Calculated properties

Q: What does harmonic transition-state theory on r2SCAN+rVV10//rev-vdW-DF2 give for the surface reaction in which adsorbed Rh(hfac) on Rh(100) splits into Rh* and hfac* (hfac: hexafluoroacetylacetonate) (remark: the same calculation in rev-vdW-DF2 missed its lab check on barriers)?
A: The base-10 logarithm of the per-site reverse rate constant in s⁻¹ at 300 °C and unit coverages is 9.4.

Task: estimate the r2SCAN molecular dynamics result for the recoil ejection of HfF from the surface of hydroxylated monoclinic HfO2(-111), with 2.3 terminal OH and 2.3 bridging OH per nm², then modified (OH replaced by F: 3.1 per nm²) (kick along the outward normal to the group HfF as a whole, which has 5 Hf-O and 1 Hf-F bonds to the surface and whose Hf lies 1.85 Å below the highest atom, 1.31 nm² cell at 0 K, one trajectory after a recoil of 22.6 eV) (remark: may be off, as the trajectory didn't conserve energy well).
Answer: angle between the HfF2O velocity and the surface normal at the moment of escape 39 °, lateral KE of the ejected HfF2O as it comes clear 0.95 eV, rotation-vibration kinetic energy of the HfF2O fragment as it breaks free of the surface 0.89 eV, substrate kinetic energy as HfF2O escapes from the surface 3.33 eV and max. displacement in the slab as the HfF2O group gets clear 2.71 Å

Q: What does HSE06 on r2SCAN geometries give for GaAlAs2 (P-4m2) with Be on 6.25% of the Ga sites (6.8×10²⁰ cm⁻³) (ordered alloy, periodic array of neutral dopants, at the undoped r2SCAN lattice, no spin-orbit coupling) (remark: not checked against measurements)?
A: The E_V − E_F is 0.193 eV and the E_C − E_F is 2.014 eV.

Q: What does LAK on r2SCAN geometries give for an H atom (neighbours Zn at 1.59 Å (which has 4 O), Ga at 1.74 Å (4 O); nearest O at 2.36 and 2.46 Å) at interstitial H (charge -1; as H on metal; nearest metals Zn at 1.6 Å, Ga at 1.7 Å, Zn at 3.0 Å, Ga at 3.2 Å and In at 3.3 Å) in InGaZnO4 quenched into the amorphous state at 3 K ps⁻¹ (remark: such values missed their lab check, which had only other elements; a learned potential made the glass; usually not the lowest form at this charge)?
A: The NQCC C_Q for ²H is 0.092 MHz and the η (EFG) is 0.16.

Task: estimate the rev-vdW-DF2 result for HCO adsorbed on Mo(110) precovered with 3.6 PF3 per nm² (1.12 nm² cell) (remark: this method missed its lab check on clean surfaces).
Answer: formation energy (gas-phase references: CH4, H2O, H2) 0.17 eV and adsorption energy difference from the bare surface (positive if weaker) -0.02 eV

Q: What does HSE06 on r2SCAN+rVV10 geometries give for O-deficient orthorhombic Pca2_1 ZrO2 with uncompensated vacancies on 3.12% of the O sites (sharing the in-plane lattice of the polar phase's (001) film at +2% biaxial strain, in the orientation where its own energy is lowest, Zr32O62 computational cell) (remark: not checked against measurements)?
A: The computed bandgap energy (counting any defect levels) is 2.1 eV.

Task: estimate the HSE06 result for interstitial-type H defect near the boundary of non-crystalline La2O3 on non-crystalline SiO2 (2.4 Å from interface 1 in a-SiO2, bonded to 1 O for q = +1 and to 1 Si for q = -1) (remark: one site in one model; a metastable level; this method missed its lab check).
Answer: thermodynamic transition level ε(+1/0) relative to the valence band maximum of amorphous La2O3 3.74 eV, trap depth below the conduction band of amorphous La2O3, +1/0 transition 0.99 eV, thermodynamic transition level ε(+1/0) relative to the valence band maximum of amorphous SiO2 5.77 eV and trap depth below the conduction band of amorphous SiO2, +1/0 transition 1.71 eV

Q: What does r2SCAN ΔSCF on r2SCAN+rVV10 geometries give for an F atom (bonded to Si, and to Zr of the surface; F-Si 1.80 Å, F-surface Zr 2.22 Å) of intact adsorbed SiF4 on clean monoclinic ZrO2(-111) slab (surface concentration Γ = 0.75 nm⁻²) (remark: not checked against measurements; at best metastable, as a reacted form is lower)?
A: The F 1s binding energy shift relative to F bonded to Si in gas-phase SiF4 is -4.02 eV, the initial-state contribution to the fluorine 1s chemical shift from fluorine bonded to silicon in SiF4 vapour is -1.63 eV and the F 1s BE shift due to final-state effects, referenced to F bound to Si in SiF4 vapor is -2.39 eV.

Task: estimate the result of a mean-field microkinetic model on r2SCAN+rVV10//rev-vdW-DF2 (worse than guessing on published processes) for the Ir(cod)Cp/purge/NH3/purge cycle for thermal ALD of Ir on Ir(100) (doses: 10 Pa for 2 s then 100 Pa for 10 s, with 5 s purges, cod: 1,5-cyclooctadiene) (remark: this model missed its lab check; the model has no sink for the precursor's carbon, so any that stays limits growth).
Answer: ALD window lower temperature limit, 50–400 °C scan 400 °C

Q: What does DD-PBE0 on HSE06 geometries give for Ge on Al's site next to interstitial N in wurtzite AlN in P63mc (charge +1, spin 1/2, about Cs symmetry, nucleus: Al with 5 N at 1.91 to 2.22 Å, 3.22 Å from the atom with the most spin)?
A: The aluminum-27 nuclear quadrupole coupling eQV_zz/h is -5.17 MHz and the Voronoi atomic spin population ρ is -0.003 electrons.

Q: What does HSE06 give for Mn(Ga)-N(i) in alpha-gallium mononitride (energetically preferred configuration in each charge state) (remark: not checked against measurements)?
A: The P_min (q = -1, E_F at VBM), lowest principal value of the elastic dipole tensor P_ij (P > 0 for expansion) is 12.2 eV, the middle principal elastic dipole moment at charge -1, Fermi level at VBM (sign convention: positive expands the crystal) is 14.1 eV and the largest eigenvalue of the defect force-dipole tensor at charge -1, with the Fermi level at the valence band edge (positive when the defect expands the lattice) is 16.2 eV.

Task: estimate the optB88-vdW//rev-vdW-DF2 result for SiH3Cl* → SiH3* + Cl* on Si-terminated C54-TiSi2(111) with 15.4 F/nm² preadsorbed (surface cell area 1.36 nm²) (remark: the same calculation in rev-vdW-DF2 missed its lab check on clean surfaces' barriers; the layer has a lower arrangement that the search missed; the barrier may be too high, as the path starts above the reactants' lowest state; the surface itself rearranges; counts from the reactant's rearranged layer; the top may be too high, as its layer is in a higher form than the reactant's; may include a further rebuilding of the surface; it binds differently on the clean surface).
Answer: difference in gas-referenced transition-state energy between the covered and clean surfaces (covered − clean) 1.50 eV

Q: What does r2SCAN+rVV10 give for the short-circuited RuO2(100)/Pca2_1-Hf0.5Zr0.5O2(001)/RuO2(100) heterostructure with each electrode terminated by its O plane (8 cation planes thick, ordered alloy, rutile RuO2 strained to fit the film, abrupt single-domain model, polarization counted from cubic fluorite, with 1/2 N added for each outermost cation at its top interface) (remark: not checked against measurements)?
A: The V_TE at which both polarities are equally favorable in energy (first-order estimate) is 0.68 V.

Task: estimate the HSE06 on r2SCAN geometries result for a Ga atom (with a share of the trapped electrons; neighbours O at 1.88, 1.90 and 1.91 Å; nearest metal Ga at 2.38 Å; 2.33 Å from the defect) at interstitial H (charge -1; as a hydroxyl; nearest metals Ga at 2.1 Å, Ga at 2.3 Å, In at 2.4 Å, Zn at 2.7 Å and Zn at 3.2 Å) in amorphous In-Ga-Zn-O (In:Ga:Zn = 2:3:1) (remark: such values missed their lab check; a learned potential made the glass; the structure isn't a minimum in HSE06; metals trap two of the electrons, and in HSE06 such forms are almost never as stable as charge +1).
Answer: ⁷¹Ga quadrupole coupling C_Q (eQV_zz/h) -24.9 MHz and η (EFG) 0.74

Task: estimate the r2SCAN result for an O atom (neighbours Ga at 1.78 Å (which has 4 O), Zn at 1.96 Å (3 O), In at 2.12 Å (5 O); 2.52 Å from the defect) at an O vacancy with one H 2.4 Å away (charge -1; as H on metal; the missing O was bonded to 2 In, 1 Ga and 1 Zn; the metals nearest to the vacant site are In at 1.7 Å, Ga at 1.9 Å, Zn at 2.3 Å, In at 2.6 Å and Zn at 3.4 Å) in amorphous In-Ga-Zn-O (In:Ga:Zn = 1:3:6) (remark: not checked against measurements; a learned potential made the glass; it may ionize in a larger cell; metals trap two of the electrons, and in HSE06 such forms are almost never as stable as charge +1; without the cell's charged background, about 0.2 eV higher per unit of positive charge; with the core hole its sign may differ).
Answer: initial-state O 1s core-level shift (CLS) from the mean O binding energy in the defect-free film -0.28 eV and O 1s BE shift (initial state only, same atom, defective minus pristine) -0.94 eV

Task: estimate the r2SCAN with HSE06 band edges result for the point defect Na(i) in orthorhombic lead zirconium oxide (remark: a lower state may be missing; the carriers may be the host's own; a further charge may be stable).
Answer: only stable charge state 1 e